Simulation summary

HSE06 on r²SCAN geometries gives diamond (Fd-3m) with 3.12% of the C atoms replaced by B (5.5×10²¹ cm⁻³) (neutral dopants arranged periodically, fixed undoped r2SCAN cell, without spin-orbit interaction) (remark: not checked against measurements) a doped-to-undoped band velocity ratio at the Fermi surface, corrected for supercell band folding of 1.01, a spectral weight retained by the unfolded band at E_F of 84 %, a B character of the band at the Fermi surface of 8.4 % and a contribution of the replaced host atom to the band at the Fermi surface before doping of 3.1 %.
TASK on r²SCAN+rVV10 geometries predicts that P_Se-substituted γ-InSe (R3m) at an P fraction of 3.12% on the Se site, 5.3×10²⁰ cm⁻³ (bulk van der Waals crystal, ordered neutral dopants on the site next to 3 In in the layer's lower half along z, lattice fixed at undoped-host r2SCAN+rVV10 values, 3m site, without spin-orbit coupling) (remark: not checked against measurements; another form is close in energy, and other methods may prefer it) has a doped-to-undoped band velocity ratio at the Fermi surface, corrected for supercell band folding of 0.98, a spectral weight retained by the unfolded band at E_F of 70 %, a P character of the band at the Fermi surface of 16 % and a contribution of the replaced host atom to the band at the Fermi surface before doping of 2.3 %.
r²SCAN gives crystalline BP (F-43m) containing 6.25 Ge_P impurities per hundred P sites (2.7×10²¹ cm⁻³) (neutral dopants arranged periodically, fixed undoped r2SCAN cell, without spin-orbit interaction) (remark: not checked against measurements) a doped-to-undoped band velocity ratio at the Fermi surface, corrected for supercell band folding of 0.98, a spectral weight retained by the unfolded band at E_F of 76 %, a Ge character of the band at the Fermi surface of 11 % and a contribution of the replaced host atom to the band at the Fermi surface before doping of 3.6 %.
TASK on r²SCAN geometries predicts that Bi-doped 4H-SiC (P6₃mc, 0.781% of Si sites substituted, 3.8×10²⁰ cm⁻³) (neutral dopant in a periodic supercell, quasi-cubic site with 4 C neighbors, undoped r2SCAN lattice parameters, 3m site symmetry, without SOC) (remark: not checked against measurements; another form is close in energy, and other methods may prefer it) has a conduction-band velocity normalised to the undoped value, after correction for supercell folding, at the energy to which one electron per dopant would fill the band of 0.97, a fraction of spectral weight remaining in the unfolded conduction band at the one-electron-per-dopant filling level of 77 %, a bismuth admixture in the conduction band at the level reached if each dopant gave one electron of 2.5 % and a projected weight of the undoped conduction band on the atom to be replaced, at the level one electron per dopant would reach of 0.4 %.
r²SCAN predicts that O-doped GaP (F-43m, 7.7×10²⁰ cm⁻³, 3.12% of P sites substituted) (neutral dopants arranged periodically, fixed undoped r2SCAN cell, without spin-orbit interaction) (remark: not checked against measurements) has a conduction-band velocity normalised to the undoped value, after correction for supercell folding, at the energy to which one electron per dopant would fill the band of 0.86, a fraction of spectral weight remaining in the unfolded conduction band at the one-electron-per-dopant filling level of 84 %, an oxygen admixture in the conduction band at the level reached if each dopant gave one electron of 2.1 % and a projected weight of the undoped conduction band on the atom to be replaced, at the level one electron per dopant would reach of 1.2 %.
TASK on r²SCAN+rVV10 geometries gives γ-InSe in space group R3m with Zn on 6.25% of its In sites, N(Zn) = 1.1×10²¹ cm⁻³ (no SOC, bulk layered, periodic neutral dopants at the undoped r2SCAN+rVV10 lattice constants, 3m site beside 3 Se and 1 In, lower half of the layer in z) (remark: not checked against measurements; another form is close in energy, and other methods may prefer it; the mass is rough, as the band is strongly mixed) a doped-to-undoped band velocity ratio at the Fermi surface, corrected for supercell band folding of 1.03.
r²SCAN predicts that the P63mc phase of GaN incorporating 2.7×10²¹ Sb atoms per cm³ in place of 6.25% of its N atoms (neutral dopants arranged periodically, fixed undoped r2SCAN cell, without spin-orbit interaction) (remark: not checked against measurements) has a conduction-band velocity normalised to the undoped value, after correction for supercell folding, at the energy to which one electron per dopant would fill the band of 0.95, a fraction of spectral weight remaining in the unfolded conduction band at the one-electron-per-dopant filling level of 56 %, an antimony admixture in the conduction band at the level reached if each dopant gave one electron of 0.7 % and a projected weight of the undoped conduction band on the atom to be replaced, at the level one electron per dopant would reach of 4.1 %.
HSE06 on r²SCAN geometries predicts that the P63mc phase of ZnO incorporating 2.6×10²¹ Bi atoms per cm³ in place of 6.25% of its Zn atoms (neutral dopants arranged periodically, fixed undoped r2SCAN cell, without spin-orbit interaction) (remark: not checked against measurements; the mass is rough, as the band is strongly mixed) has a doped-to-undoped band velocity ratio at the Fermi surface, corrected for supercell band folding of 0.81.